Calculated properties

[DFT-r2SCAN] ordered Cs₀.₂₅Rb₀.₇₅HSe [P1], uniaxial strain ε = -2% along [100] (remark: without LO-TO splitting): ω_max(Γ) = 2365 cm^-1
[DFT-PBEsol] HgGa₄As₄Te [R3m] (remark: without LO-TO splitting): ω_max(Γ) = 256 cm^-1
[DFT-HSE06] Ta₄AlW₅ [P4/mmm], (001)-plane biaxial strain: +1% (remark: without LO-TO splitting): ω_max(Γ) = 347 cm^-1
[DFT-PBEsol] In₃AsS₃ [Cm], +4.5% [001] uniaxial strain, lateral dimensions fixed (remark: without LO-TO splitting): ω_max(Γ) = 332 cm^-1
[DFT-r2SCAN] ordered Mg₀.₅Cd₀.₅GeP₂ [I4̄] (remark: without LO-TO splitting): ω_max(Γ) = 384 cm^-1
[DFT-HSE06] AgAlS₂ [P4₂/m], in the unit cell of AgAlSe₂ (remark: without LO-TO splitting): ω_max(Γ) = 502 cm^-1
[DFT-HSE06] Zr6WPt [I4/mmm] (remark: without LO-TO splitting): ω_max(Γ) = 211 cm^-1
[DFT-PBEsol] Sn₃Ge₄C [P3m1], under 1.5 GPa pressure (remark: without LO-TO splitting): ω_max(Γ) = 571 cm^-1
[DFT-PBEsol] AuGe₂SiP₄ [Fmm2] (remark: without LO-TO splitting): ω_max(Γ) = 449 cm^-1
[PET-MAD-S 1.6 (machine-learned potential)] CaAuAl [P4/nmm] (remark: without LO-TO splitting): ω_max(Γ) = 282 cm^-1
[rVV10] ThOHCl [R3̄m] (remark: without LO-TO splitting): ω_max(Γ) = 1284 cm^-1
[GFN1-xTB (tight binding)] Ti₄BN₃ [R3̄m] (remark: without LO-TO splitting): ω_max(Γ) = 612 cm^-1